Task: estimate the r2SCAN-D4/SMD//B3LYP-D4 result for the aqueous cleavage of the Si-O bond of SiF3-OH by water (3 further explicit waters, in pure water, associative path) (remark: this method missed its lab check).
Answer: G(reactant complex) − G(separated reactants) at 25 °C 5.0 kJ mol⁻¹, Gibbs free energy of the first transition state (Si-O bond formation) relative to the separated reactants at 25 °C 10.9 kJ mol⁻¹, free energy of intermediate 1 (adduct) at 25 °C with respect to the separated reactants 0.9 kJ mol⁻¹, Gibbs free energy change from the separated reactants to the second intermediate, an adduct, at 25 °C 0.2 kJ mol⁻¹, Gibbs free energy of TS3 (H transfer) relative to the separated reactants at 25 °C 0.2 kJ mol⁻¹ and free energy of adduct intermediate IM3 with respect to the isolated reactants at 25 °C 3.1 kJ mol⁻¹

Q: What does ωB97M-V/C-PCM//B3LYP-D4 give for Ge–H bond scission in GeH$_3$-H by F⁻(aq) (microsolvated by 3 additional H2O, c(etchant) = 1 mol/L, direct path without an adduct) (remark: this method missed its lab check)?
A: The G(reactant complex) − G(separated reactants) at 25 °C is 39.7 kJ mol⁻¹, the activation free energy ΔG‡ for Ge–H scission with Ge–F bond formation and H transfer at 25 °C (referenced to infinitely separated reactants) is 165.8 kJ mol⁻¹ and the free energy of the product complex with respect to the isolated reactants at 25 °C is 40.3 kJ mol⁻¹.

Q: What does PBE0-D3(BJ)/SMD//B3LYP-D4 give for the aqueous cleavage of the Si-Si bond of SiH3-SiH3 (a cluster model of silicon) by HF2⁻ with NH4⁺ (reactants plus 3 explicit H2O, preformed etchant complex conc. 1 M, associative mechanism) (remark: this method missed its lab check)?
A: The G(reactant complex) − G(separated reactants) at 25 °C is 26.0 kJ mol⁻¹, the Gibbs free energy of the first transition state (Si-F bond formation) relative to the separated reactants at 25 °C is 79.5 kJ mol⁻¹, the ΔG of the adduct intermediate with respect to the separate reactants at 25 °C is 64.6 kJ mol⁻¹, the ΔG(separated reactants → TS2) at 25 °C (H transfer with Si–Si bond breaking) is 104.6 kJ mol⁻¹ and the free energy of the product complex with respect to the isolated reactants at 25 °C is -52.1 kJ mol⁻¹.

Task: estimate the ωB97M-V/SMD//B3LYP-D4 result for the Ge-Si bond-breaking step in wet etching of SiGe (modeled by the GeH$_2$(SiH$_3$)-SiH$_3$ cluster) by liquid water (pure water, 3 explicit water molecules added, direct reaction, no adduct formed) (remark: this method missed its lab check).
Answer: G(reactant complex) − G(separated reactants) at 25 °C 21.7 kJ mol⁻¹, ΔG‡ of the first step (concerted Ge–O formation and Ge–Si cleavage) measured from the separated reactants at 25 °C 194.4 kJ mol⁻¹, ΔG of the intermediate vs. separated reactants (bond broken, new group bound to the center, 25 °C) 185.9 kJ mol⁻¹ and free energy of the product complex with respect to the isolated reactants at 25 °C 26.3 kJ mol⁻¹

Q: What does LC-ωPBE-D3(BJ)/SMD//B3LYP-D4 give for the aqueous cleavage of the B-O bond of B(OH)2-OPO(OH)2 (a cluster model of borophosphosilicate glass) by OH⁻ (explicit solvation by 3 further H2O, 1 mol dm⁻³ etchant, by an associative mechanism) (remark: this method missed its lab check)?
A: The G(reactant complex) − G(separated reactants) at 25 °C is -81.9 kJ mol⁻¹, the Gibbs free energy of the first transition state (B-O bond formation) relative to the separated reactants at 25 °C is -54.6 kJ mol⁻¹, the free energy of intermediate 1 (adduct) at 25 °C with respect to the separated reactants is -70.7 kJ mol⁻¹, the Gibbs free energy change from the separated reactants to the second intermediate, an adduct, at 25 °C is -76.5 kJ mol⁻¹, the ΔG(separated reactants → B-O cleavage TS3) at 25 °C is -56.4 kJ mol⁻¹ and the free energy of the product complex with respect to the isolated reactants at 25 °C is -95.6 kJ mol⁻¹.

Task: estimate the ωB97M-V/C-PCM//B3LYP-D4 result for the aqueous cleavage of the Si-O bond of Si(CH2SiH3)(OH)2-OSiH3 (a cluster model of a low-k film or a silane's monolayer) by HF2⁻ (3 further explicit waters, etchant at 1 mol/L, associative path) (remark: this method missed its lab check).
Answer: G(reactant complex) − G(separated reactants) at 25 °C 10.1 kJ mol⁻¹, activation free energy ΔG‡ from the isolated reactants to TS1 at 25 °C (H transfer with formation of the Si-F bond) 64.1 kJ mol⁻¹, free energy of intermediate 1 (adduct) at 25 °C with respect to the separated reactants 38.0 kJ mol⁻¹, free energy of the second transition state (3 hydrogen transfers) with respect to the isolated reactants at 25 °C 87.2 kJ mol⁻¹, Gibbs free energy change from the separated reactants to the second intermediate, an adduct, at 25 °C 44.6 kJ mol⁻¹ and ΔG(TS3, Si–O cleavage + H transfer) vs. separated reactants at 25 °C 51.6 kJ mol⁻¹

Task: estimate the LC-ωPBE-D3(BJ)/SMD//B3LYP-D4 result for the aqueous cleavage of the Ge-Si bond of Ge(OSiH3)3-SiH3 (a cluster model of SiGe under its native oxide) by HF (microsolvated by 3 additional H2O, c(etchant) = 1 mol/L, direct path without an adduct) (remark: this method missed its lab check).
Answer: G(reactant complex) − G(separated reactants) at 25 °C 27.8 kJ mol⁻¹, free energy of activation for Ge–F bond formation with Ge–Si bond cleavage and 4 hydrogen transfers at 25 °C, measured from the isolated reactants 199.6 kJ mol⁻¹ and free energy of the product complex with respect to the isolated reactants at 25 °C 10.7 kJ mol⁻¹

Task: estimate the PBE0-D3(BJ)/SMD//B3LYP-D4 result for the hydrolysis of the Si–H bond of SiF$_3$-H in water (associative pathway in pure water, 3 extra explicit H2O) (remark: this method missed its lab check).
Answer: G(reactant complex) − G(separated reactants) at 25 °C 24.1 kJ mol⁻¹, free energy of intermediate 1 (adduct) at 25 °C with respect to the separated reactants 5.9 kJ mol⁻¹, Gibbs free energy change from the separated reactants to the second intermediate, an adduct, at 25 °C 8.1 kJ mol⁻¹, Gibbs energy of the third transition state relative to the separated reactants (Si-H breaks and 2 H transfers, 25 °C) 54.6 kJ/mol and free energy of the product complex with respect to the isolated reactants at 25 °C -62.8 kJ mol⁻¹

Q: What does PBE0-D3(BJ)/SMD//B3LYP-D4 give for HBr attack on a Ga(OH)$_2$(H$_2$O)-SbH$_2$ cluster representing GaSb with Ga–Sb bond rupture in aqueous medium (3 additional explicit water molecules, 1 M preassociated etchant, direct pathway without adduct formation) (remark: this method missed its lab check; includes the metal's uptake of water; the metal may hold too few waters)?
A: The G(reactant complex) − G(separated reactants) at 25 °C is -34.3 kJ mol⁻¹, the free energy of activation for step 1 (hydrogen transfer) relative to the separate reactants at 25 °C is 44.4 kJ mol⁻¹, the Gibbs free energy of the intermediate (bond intact, no new ligand other than water on the metal) relative to the separated reactants at 25 °C is 28.0 kJ mol⁻¹, the Gibbs energy of the second transition state relative to the separated reactants (Ga-Br forms and Ga-Sb breaks, 25 °C) is 42.1 kJ/mol and the free energy of the product complex with respect to the isolated reactants at 25 °C is -14.9 kJ mol⁻¹.

Task: estimate the DLPNO-CCSD(T)/CBS//B3LYP-D4 plus ωB97M-V/SMD solvation result for the aqueous cleavage of the Si-F bond of Si(OSiH3)3-F (a cluster model of fluorinated SiO2) by OH⁻ (explicit solvation by 3 further H2O, 1 mol dm⁻³ etchant, by an associative mechanism) (remark: this method missed its lab check).
Answer: G(reactant complex) − G(separated reactants) at 25 °C 39.5 kJ mol⁻¹, ΔG of the adduct intermediate with respect to the separate reactants at 25 °C -19.3 kJ mol⁻¹, G$_{rel}$(TS2) at 25 °C (Si–F bond rupture, isolated reactants = 0) -9.4 kJ mol⁻¹ and free energy of the product complex with respect to the isolated reactants at 25 °C -23.4 kJ mol⁻¹

Q: What does r2SCAN-D4/SMD//B3LYP-D4 give for the attack of HF$_2$⁻, accompanied by NH$_4$⁺, that cleaves the Si–Ge bond of SiH$_2$(GeH$_3$)-GeH$_3$ (a molecular model of SiGe) in water (reactants plus 3 explicit H2O, preformed etchant complex conc. 1 M, associative mechanism) (remark: this method missed its lab check)?
A: The G(reactant complex) − G(separated reactants) at 25 °C is 28.5 kJ mol⁻¹, the free energy of activation from the separated reactants to the first transition state at 25 °C (Si–F bond formation with 2 hydrogen transfers) is 73.8 kJ mol⁻¹, the free energy of intermediate 1 (adduct) at 25 °C with respect to the separated reactants is 59.0 kJ mol⁻¹, the Gibbs free energy of the second intermediate (bond cleaved, new group on the central atom) relative to the separated reactants at 25 °C is 84.8 kJ mol⁻¹, the free-energy change for forming the third intermediate (cleaved bond, new group at the reaction centre) from the separated reactants at 25 °C is 78.3 kJ mol⁻¹ and the free energy of the product complex with respect to the isolated reactants at 25 °C is -37.7 kJ mol⁻¹.

Q: What does ωB97M-V/C-PCM//B3LYP-D4 give for HCl attack on a Ge(OH)$_3$-OGeH$_3$ cluster representing GeO$_2$ with Ge–O bond rupture in aqueous medium (reactants plus 3 explicit H2O, preformed etchant complex conc. 1 M, associative mechanism) (remark: this method missed its lab check)?
A: The G(reactant complex) − G(separated reactants) at 25 °C is 16.1 kJ mol⁻¹, the activation free energy ΔG‡ from the isolated reactants to TS1 at 25 °C (H transfer with formation of the Ge-Cl bond) is 2.0 kJ mol⁻¹, the ΔG of the adduct intermediate with respect to the separate reactants at 25 °C is -0.5 kJ mol⁻¹, the G$_{rel}$(TS2) at 25 °C (Ge–O bond rupture, isolated reactants = 0) is 24.1 kJ mol⁻¹ and the free energy of the product complex with respect to the isolated reactants at 25 °C is 20.0 kJ mol⁻¹.

Q: What does ωB97M-V/SMD//B3LYP-D4 give for the aqueous cleavage of the Ti-O bond of Ti(OH)3-OTi(OH)3 (a cluster model of TiO2) by two HF (3 further explicit waters, etchant at 1 mol/L, its parts already together, a path on which the metal first binds the new group) (remark: this method missed its lab check; includes the metal's uptake of water; the metal may hold too few waters; forms with a further bridge, which can be much lower, were left out)?
A: The G(reactant complex) − G(separated reactants) at 25 °C is 0.5 kJ mol⁻¹, the Gibbs free energy of the first transition state (Ti-F bond formation) relative to the separated reactants at 25 °C is 20.9 kJ mol⁻¹, the Gibbs energy change at 25 °C from the separated reactants to the first intermediate (bond uncleaved, metal bearing a new group other than water) is 13.2 kJ mol⁻¹, the free energy of the second transition state (2 hydrogen transfers) with respect to the isolated reactants at 25 °C is 15.3 kJ mol⁻¹, the relative free energy of the bond-intact second intermediate bearing a new non-aqua ligand on the metal (25 °C, sum of isolated reactants set to zero) is -26.7 kJ mol⁻¹ and the TS3 free energy relative to infinitely separated reactants (Ti–F bond-forming step with 2 H transfers, T = 25 °C) is -2.1 kJ mol⁻¹.

Task: estimate the PBE0-D3(BJ)/SMD//B3LYP-D4 result for the aqueous cleavage of the Si-O bond of Si(OSiH3)2(CH3)-OSiH3 (a cluster model of a low-k organosilicate) by water (helped by H2PO4⁻) (explicit solvation by 3 further H2O, 1 mol dm⁻³ etchant, by an associative mechanism) (remark: this method missed its lab check).
Answer: G(reactant complex) − G(separated reactants) at 25 °C 23.8 kJ mol⁻¹, Gibbs free energy of the first transition state (Si-O bond formation) relative to the separated reactants at 25 °C 84.5 kJ mol⁻¹, free energy of intermediate 1 (adduct) at 25 °C with respect to the separated reactants 76.5 kJ mol⁻¹, Gibbs free energy change from the separated reactants to the second intermediate, an adduct, at 25 °C 81.1 kJ mol⁻¹, ΔG(TS3, Si–O cleavage + H transfer) vs. separated reactants at 25 °C 82.3 kJ mol⁻¹ and free energy of the product complex with respect to the isolated reactants at 25 °C 24.3 kJ mol⁻¹

Q: What does r2SCAN-D4/SMD//B3LYP-D4 give for the aqueous cleavage of the Ge-Sn bond of Ge(OH)3-SnH3 (a cluster model of GeSn) by F⁻ (3 further explicit waters, etchant at 1 mol/L, associative path) (remark: this method missed its lab check)?
A: The G(reactant complex) − G(separated reactants) at 25 °C is 20.6 kJ mol⁻¹, the Gibbs free energy of the first transition state (Ge-F bond formation) relative to the separated reactants at 25 °C is 39.1 kJ mol⁻¹, the free energy of intermediate 1 (adduct) at 25 °C with respect to the separated reactants is 30.9 kJ mol⁻¹, the G$_{rel}$(TS2) at 25 °C (Ge–Sn bond rupture, isolated reactants = 0) is 85.4 kJ mol⁻¹, the Gibbs free energy of the second intermediate (bond cleaved, new group on the central atom) relative to the separated reactants at 25 °C is 77.9 kJ mol⁻¹ and the Gibbs free energy of TS3 (Ge-O bond formation) relative to the separated reactants at 25 °C is 86.6 kJ mol⁻¹.

Q: What does r2SCAN-D4/SMD//B3LYP-D4 give for the aqueous cleavage of the Si-Si bond of SiH2(OH)-SiH2BH3⁻ (a cluster model of boron-doped silicon) by F⁻ (explicit solvation by 3 further H2O, 1 mol dm⁻³ etchant, by an associative mechanism) (remark: this method missed its lab check; continuum solvation is poor at so high a charge)?
A: The G(reactant complex) − G(separated reactants) at 25 °C is 22.3 kJ mol⁻¹, the Gibbs free energy of the first transition state (Si-F bond formation) relative to the separated reactants at 25 °C is 65.2 kJ mol⁻¹, the ΔG of the adduct intermediate with respect to the separate reactants at 25 °C is 53.7 kJ mol⁻¹, the ΔG(TS2) vs. separated reactants (Si–Si cleavage, 2 H transfers, 25 °C) is 115.2 kJ mol⁻¹ and the free energy of the product complex with respect to the isolated reactants at 25 °C is -65.7 kJ mol⁻¹.